Formula	Symmetry	Case	Functional	Remark	Result
atomic oxygen on the (111) surface of iridium precovered with 1.2 ethylcyclopentadienyl groups per square nanometer	-	1.61 nm² surface supercell	rev-vdW-DF2	this method missed its lab check on clean surfaces; the clean surface's cell may differ in width	change in adsorption energy relative to the clean surface (positive = weaker binding) 0.02 eV
bare Co(0001)	-	reaction Ru(EtCp)(NC4H4) → C11H12NRu* + H* (by C-H scission; Ru(EtCp)(NC4H4) = (ethylcyclopentadienyl)(pyrrolyl)ruthenium), 0.84 nm² cell	r2SCAN+rVV10	this method missed its lab check on barriers; a higher saddle may lie on the way; crowded by its periodic images	E<sub>TS</sub> − E(separated reactants) -1.57 eV
Si dangling-bond defect backed by Ge, O and Si, one each, near the interface of HfO<sub>2</sub>/SiO<sub>2</sub> on Si<sub>0.75</sub>Ge<sub>0.25</sub>(001) strained to Si	-	0.6 Å into the Si0.75Ge0.25 from interface 1, the upper (001) face of Si0.75Ge0.25 against SiO2, total charge 0, reaction: Si• + H2S → Si-SH + H	HSE06 + transition-state theory with a kT/h prefactor	one path at one site in one model; the released atom ends up bonded, not free; an end point may not be fully relaxed; more than one step, with one saddle converged; the path dips below its end; not checked against measurements	log10 of the reverse-reaction rate per second with zero-point vibrational energy correction, 125 °C 7.8; log10 of the reverse-reaction rate per second with zero-point vibrational energy correction, 400 °C 10.1
fluorinated monoclinic HfO2(-111), with 18.3 F per nm²	-	reaction Hf* + 4 F* + 4 Si(CH3)3(OCH3)(g) → Hf vacancy + Hf(OCH3)4(g) + 4 SiF(CH3)3(g) at a top Hf atom (originally bonded to already come out onto the surface, 6.3 Å from its site, and has 6 F), in a rebuilt form of the surface, 1.31 nm² cell	r2SCAN+rVV10	this method missed its lab check on which materials etch; the surface has many rebuilt forms, and lower ones may exist; the surface is metastable, as it has a lower form	overall ΔE per removed atom 2.55 eV
gas-phase dissociative electron attachment e⁻ + Ru(OMe)3 → Ru(OMe)2⁻ + OCH3	-	-	PBE0-D3(BJ)//ωB97X-D3(BJ)	not checked against measurements	thermodynamic threshold energy at 0 K 1.33 eV
H<sub>3</sub>PO<sub>4</sub> + SiH<sub>2</sub>(GeH<sub>3</sub>)<sub>2</sub> → P(O)(OH)<sub>2</sub>(OSiH<sub>2</sub>GeH<sub>3</sub>) + GeH<sub>4</sub> (in water)	-	purely implicit solvation in pure water, undissociated molecules at 1 M	DLPNO-CCSD(T)/CBS//B3LYP-D4 plus ωB97M-V/SMD solvation	checked against only a few measurements	Gibbs free energy change for the reaction at 25 °C -52.4 kJ mol⁻¹
a-InGaZnO (In:Ga:Zn = 1:3:2)	-	Zn atom (neighbours O at 1.89, 1.90, 1.97 and 2.08 Å; nearest metal Ga at 2.80 Å; 2.67 Å from the defect) at interstitial H (charge 0; as H on metal; nearest metals Zn at 1.9 Å, Zn at 2.5 Å, Ga at 2.5 Å, Zn at 2.7 Å and Ga at 3.0 Å)	HSE06 on r2SCAN geometries	a learned potential made the glass; the structure isn't a minimum in HSE06; the isotropic part lacks core polarization; this form is never the stable one in HSE06	A<sub>iso</sub>(⁶⁷Zn) -6.2 MHz; smallest-magnitude principal value of the ⁶⁷Zn hyperfine tensor -5.7 MHz; ⁶⁷Zn hyperfine principal value (intermediate in magnitude) -6.0 MHz; largest-magnitude principal value of the ⁶⁷Zn hyperfine tensor -6.9 MHz
amorphous-phase Ga<sub>2</sub>O<sub>3</sub>	-	Ga atom (bonded to 4 O at 1.80 to 1.85 Å) (the lower in coupling of 2 such), quenched sample no. 4, free of defects	r2SCAN with semicore states	such values missed their lab check; a learned potential made the glass	⁷¹Ga C_Q -7.5 MHz
gas-phase dissociative ionization e⁻ + SiMeEt → SiMe + C2H5⁺ + 2 e⁻	-	-	r2SCAN-D4//ωB97X-D3(BJ)	not checked against measurements	thermodynamic threshold energy at 0 K 10.99 eV
the aqueous cleavage of the Si-O bond of Si(OH)-O at a corner of the cage Si4O6, whose other corners bear H (a cluster model of SiO2) by F⁻	-	3 further explicit waters, etchant at 1 mol/L, associative path	LC-ωPBE-D3(BJ)/SMD//B3LYP-D4	this method missed its lab check	Δ‡G at 25 °C (greatest increase from the reactants or any preceding local minimum) 39.9 kJ mol⁻¹; lg(k/s⁻¹) per bond from Eyring theory at 25 °C and c(etchant) = 1 mol/L 5.8
SiF<sub>3</sub>CH<sub>3</sub>* → CH<sub>3</sub>* + SiF<sub>3</sub>* reaction on silicon-terminated PtSi(011) (axes b < a < c)	-	-	optB88-vdW//rev-vdW-DF2	not checked against measurements	ΔE<sub>rxn</sub> (species adsorbed separately) -1.03 eV
gaseous 1,2,4-triazole	-	N atom (bonded to 2 C), free gas-phase molecule	RPBE ΔSCF on r2SCAN+rVV10 geometries	-	N 1s BE (vs. E<sub>vac</sub>, one-point calibration to experiment) 404.91 eV; N 1s binding energy shift relative to N bonded to 3 H in gas-phase NH<sub>3</sub> -0.61 eV
a-InGaZnO (In:Ga:Zn = 1:4:1)	-	O atom (bonded to 2 Ga and 2 Zn; 3.70 Å from the defect) at interstitial H (charge -1; as a hydroxyl; nearest metals Ga at 2.4 Å, Ga at 2.4 Å, Ga at 2.5 Å, In at 2.7 Å and In at 2.9 Å)	r2SCAN	not checked against measurements; a learned potential made the glass; metals trap two of the electrons, and in HSE06 such forms are almost never as stable as charge +1; includes a lasting rearrangement of the glass; without the cell's charged background, about 0.2 eV higher per unit of positive charge; with the core hole its sign may differ	initial-state chemical shift of the O 1s binding energy from its mean in the defect-free film 0.45 eV; initial-state ΔBE(O 1s) vs. the same atom without the defect -0.18 eV
cubic indium phosphide	#216	hafnium substituting for indium, defect charge +1, concentration 1e20 cm⁻³, carrier-phonon scattering not included	r2SCAN + T-matrix and Boltzmann transport	this method missed its lab check on dopants that give free carriers; the defect's scattering is probably a little low	lattice thermal conductivity κ<sub>L</sub> at 300 K including only the force-constant perturbation of the defect 34.5 W/(m·K)
GaN, layered hexagonal, buckling suppressed by constraint, In dopant on 33.3% of cation sites	-	in-plane lattice fixed to that of wurtzite (0001) at -2% biaxial strain, one Ga<sub>32</sub>In<sub>16</sub>N<sub>48</sub> special quasirandom structure	HSE06 on r2SCAN+rVV10 geometries	not checked against measurements	valence-band edge referenced to that of the wurtzite film, with anion-site alignment -0.29 eV; CBM relative to the wurtzite film's CBM (anion-aligned) -0.23 eV
GaAs	F-43m	ordered alloy with Be on 1 of 8 Ga sites, neutral Ga7BeAs8 cell of symmetry F-43m, in tension along [111], other stresses relaxed	r2SCAN	on a k-mesh that may miss the band edges	theoretical E<sub>g</sub> at a tensile strain of 12.5% (highest filled to lowest empty state, 0 if the impurity supplies carriers) 0.00 eV; theoretical E<sub>g</sub> at a tensile strain of 13.1% (highest filled to lowest empty state, 0 if the impurity supplies carriers) 0.00 eV; theoretical E<sub>g</sub> at a tensile strain of 13.7% (highest filled to lowest empty state, 0 if the impurity supplies carriers) 0.00 eV; theoretical E<sub>g</sub> at a tensile strain of 15% (highest filled to lowest empty state, 0 if the impurity supplies carriers) 0.00 eV; theoretical E<sub>g</sub> at a tensile strain of 17.5% (highest filled to lowest empty state, 0 if the impurity supplies carriers) 0.00 eV
zincite (zinc oxide)	-	aluminum substituting for zinc, lowest-energy configuration for each charge state	r2SCAN	not checked against measurements	minimum eigenvalue of the elastic dipole tensor P(q = +1), electron chemical potential at the VBM (positive for a defect that expands the host) -2.0 eV; intermediate principal value of the elastic dipole tensor (positive = expansive) for charge state +1, Fermi level at the VBM -1.1 eV; P<sub>1</sub> in the +1 charge state for E<sub>F</sub> = E<sub>v</sub> (elastic dipole principal values ordered P<sub>1</sub> ≥ P<sub>2</sub> ≥ P<sub>3</sub>, positive for dilatation of the crystal) -1.1 eV
vacant O site near the boundary between non-crystalline Al<sub>2</sub>O<sub>3</sub> and non-crystalline SiO<sub>2</sub>	-	4-coordinated site (all Al) in amorphous Al<sub>2</sub>O<sub>3</sub>, 5.2 Å away from interface 1	TASK	one site in one model; a metastable level in HSE06; the same calculation in HSE06 missed its lab check	0/-1 trap level above the valence band edge of amorphous Al<sub>2</sub>O<sub>3</sub> 4.76 eV
gas-phase dissociation NbF5(OH2)⁻ → NbF4(OH2)⁻ (as loosely held pieces) + F	-	-	ωB97M-V//ωB97X-D3(BJ)	not checked against measurements	E<sub>diss</sub> at 0 K 5.61 eV
RuOBr → RuBr + O (gas phase)	-	-	B2GP-PLYP-D3(BJ)//ωB97X-D3(BJ)	not checked against measurements; a ground state's spin is unsure	BDE at 0 K 4.82 eV
CH<sub>2</sub>CCCHCHCH* dissociation to CH<sub>2</sub>CCCHCHC* + H* at the (211) surface of rhodium	-	-	optB88-vdW//rev-vdW-DF2	the same calculation in rev-vdW-DF2 missed its lab check	energy barrier for the surface reaction from the adsorbed initial state 0.56 eV
amorphous MoO<sub>3</sub> with 4.1 OH/nm² (model of the native oxide on Mo)	-	reaction MoCl5 → MoCl4* + Cl* at a full inhibitor layer of butanethiol (bound by BuSH + OH* → C4H9S* + H2O; 4.1 per nm²), 1.46 nm² surface unit cell	HSE06-D3(BJ)//r2SCAN+rVV10	not checked against measurements; a product has no bond to the surface, and might desorb; a surface atom is drawn up, over an unknown barrier; includes a rearrangement of the surface; its electronic state is in doubt; may be too low, as electrons probably enter the slab's coarsely sampled conduction band; one patch of a glass that a learned potential made; other bonds change too	energy change of reaction from isolated reactants to adsorbed products -0.15 eV
a-SiO<sub>2</sub>/a-InGaZnO<sub>4</sub> stack	-	Si atom (bonded to 1 F at 1.58 Å and 3 O at 1.58 to 1.66 Å; bonded to the added F; 1.5 Å into the amorphous SiO2 from the interface) at an O vacancy with added F (charge +1; 2.1 Å into the amorphous SiO2 from the interface) in a stack	HSE06 ΔSCF	atoms' shifts narrowly missed their lab check; one small model of the interface; includes a wider rearrangement of the stack; atoms move off their sites; the frozen core made Si's shifts 12% too large in test molecules	core-level shift (CLS) of Si 2p from its mean binding energy inside the pristine (defect-free) amorphous SiO<sub>2</sub> 0.39 eV
cyclo[CH(SiCl<sub>3</sub>)CHCHCHCH] ring adsorbed on Si-terminated IrSi(011) (b < a < c setting)	-	-	rev-vdW-DF2	this method missed its lab check	adsorption energy (negative values indicate binding) -1.84 eV; ΔE<sub>form</sub> (ref. HCl(g), SiH<sub>4</sub>(g), CH<sub>4</sub>(g), H<sub>2</sub>(g)) 1.60 eV
amorphous Ga-Zn mixed oxide with a molar Ga-to-Zn ratio of 1:5	-	Ga atom (neighbours O at 1.80, 1.84, 1.89 and 1.89 Å; nearest metal Zn at 2.65 Å; 3.98 Å from the defect) at an O vacancy holding one H (charge 0; as H on metal; the missing O was bonded to 4 Zn; nearest metals Zn at 1.8 Å, Zn at 1.8 Å, Zn at 2.2 Å, Zn at 2.7 Å and Zn at 3.3 Å)	LAK on r2SCAN geometries	not checked against measurements; a learned potential made the glass; it may ionize in a larger cell; the isotropic part lacks core polarization; this form is never the stable one in HSE06	isotropic component of the ⁶⁹Ga hyperfine coupling tensor 98.0 MHz; ⁶⁹Ga hyperfine tensor principal component with the smallest absolute value 95.0 MHz; ⁶⁹Ga hyperfine principal value (intermediate in magnitude) 95.0 MHz; largest-magnitude principal value of the ⁶⁹Ga hyperfine tensor 104 MHz
4H-SiC	P63mc	Ni on Si's site, 4H polytype, charge -1, spin 3/2, on the hexagonal site of Si, about C3v symmetry, nucleus: C with 3 Si at 1.85 Å and 1 Ni at 1.98 Å, 1.98 Å from the atom with the most spin, mean of 3 alike	r2SCAN on HSE06 geometries	in a test radical the isotropic part was over 25% off the all-electron value	¹³C isotropic hyperfine parameter a<sub>iso</sub> 18.4 MHz; dipolar ¹³C hyperfine coupling constant T (A∥ = a<sub>iso</sub> + 2T) 6.41 MHz
reaction GeFI(g) + e⁻ → GeF⁻(g) + I(g)	-	-	r2SCAN-D4//ωB97X-D3(BJ)	not checked against measurements	thermodynamic threshold energy at 0 K 1.84 eV
(0001) surface of α-quartz (SiO<sub>2</sub>) with 9.7 geminal silanol groups per nm²	-	surface O atom (bonded to H and Si, and to B of the adsorbate; donating an H bond to O; 0.1 Å below the adsorbate-free surface's top heavy atom) beside intact adsorbed BF3, coverage 0.70 × 10¹⁴ cm⁻²	r2SCAN ΔSCF on r2SCAN+rVV10 geometries	its lab check passed, but had no case like this	E<sub>B</sub>(O 1s) (adsorbate-free surface E<sub>vac</sub> = 0, calibrated to one experimental line) 539.48 eV; O 1s binding energy shift relative to the substrate peak 1.47 eV; initial-state O 1s chemical shift referenced to the substrate signal 1.13 eV; O 1s final-state shift vs. the substrate line 0.34 eV
amorphous Si3N4 with 4.3 NH2 and 4.3 NH per nm²	-	reaction N-H* + Ru(EtCp)(NC4H4) → N-Ru(NC4H4)* + EtCpH (Ru(EtCp)(NC4H4) = (ethylcyclopentadienyl)(pyrrolyl)ruthenium), 1.16 nm² cell, gas at 10 Pa	transition-state theory on rev-vdW-DF2//r2SCAN+rVV10	this method missed its lab check on sticking probabilities; a structure isn't fully relaxed; its edge-sharing tetrahedra may be unusually reactive; one patch of a glass that a learned potential made; the product can fall back, so it assumes a further step that takes 1 s; the slab has a lower form; with estimated vibrations	log10(r<sub>net</sub> / s⁻¹) per site at 150 °C, competing reactions neglected -24.4; log10(r<sub>net</sub> / s⁻¹) per site at 250 °C, competing reactions neglected -22.6; log10(r<sub>net</sub> / s⁻¹) per site at 350 °C, competing reactions neglected -20.5; log10(r<sub>net</sub> / s⁻¹) per site at 450 °C, competing reactions neglected -17.4
splitting of surface-bound SiH<sub>3</sub>OC(CH<sub>3</sub>)(CHC(CH<sub>3</sub>)(O)) into surface-bound acac and SiH<sub>3</sub> fragments on the CoSi<sub>2</sub>(111) slab terminated by silicon	-	acac: acetylacetonate	harmonic transition-state theory on rev-vdW-DF2	this method missed its lab check on barriers; a lower, chelated state may have been missed	lg(k<sub>fwd</sub>/s⁻¹) at 200 °C 6.7; lg(k<sub>fwd</sub>/s⁻¹) at 300 °C 7.9; lg(k<sub>fwd</sub>/s⁻¹) at 400 °C 8.8
amorphous SiOₓ with x = 1.5 (modelled as Si44O66)	-	reaction Si-O + H2O → Si-OH + H-O of one molecule with one Si-O bond, at one 1.65 Å bond picked for a low transition state, with the attacked Si bonded to 3 O and 1 Si, and the leaving O to 2 Si at an angle of 121° to the bond	r2SCAN on r2SCAN+rVV10 geometries	barely checked against measurements; the glass is a bond-switching model; probably about 0.2 eV too low, to judge by coupled cluster on molecules; the highest of 2 saddles	transition-state energy relative to the gas-phase molecule and pristine glass 0.79 eV; energy barrier relative to the most stable pre-reaction complex at the bond 1.14 eV
reaction CO* → C* + O* on Si-terminated MnP-type RhSi(011) (axes b < a < c)	-	-	harmonic transition-state theory on rev-vdW-DF2	this method missed its lab check on barriers; a much lower path may exist	lg(k<sub>fwd</sub>/s⁻¹) at 200 °C -13.8; lg(k<sub>fwd</sub>/s⁻¹) at 300 °C -9.2; lg(k<sub>fwd</sub>/s⁻¹) at 400 °C -6.0; common logarithm of the rate constant of the back reaction in s⁻¹ per site, at 300 °C and unit coverages 4.9; log₁₀ of the surface reaction probability per collision from the gas phase at 300 °C -14.5